{"compound": "Sr2LiAuP2", "space_group": "Pmm2", "method": "HSE06 hybrid DFT", "ΔH_f [eV atom⁻¹]": -0.97}
{"compound": "tin monophosphide", "space_group": "R3̄m", "method": "rev-vdW-DF2", "cell volume per atom [Å^3/atom]": 26.9}